Calculated properties

When monoclinic Ba2Sr2SiGeS8 (#6) is calculated with HSE, the calculated E_gap is 3.76 eV.